Simulation summary

crystal & space group & method & result \\
\hline
Ag4Br3Cl & Pm-3m & GGA-PBE & static dielectric constant 21.3 \\
cubic Zr$_{4}$C$_{3}$N & Pm-3m & GGA-PBE & formation energy per atom -1.26 eV/atom \\